Computed values

According to HSE, LiBiOTe (P4/nmm, tetragonal) has an energy of formation of -0.91 eV per atom.
According to r2SCAN+rVV10, Sr2SnO4 (Pbam, orthorhombic) has a density of 5.80 g/cm³, an energy above competing phases of 36 meV/atom and a cohesive energy of 5.36 eV/atom.
According to r2SCAN+U, Ti2GeO6 (C2/m, monoclinic) has a density of 4.38 g/cm³ and an energy above competing phases of 31 meV/atom.
At the r²SCAN level, Ni7Pt4Te (P4/mmm, tetragonal) shows an energy of formation of -0.05 eV per atom.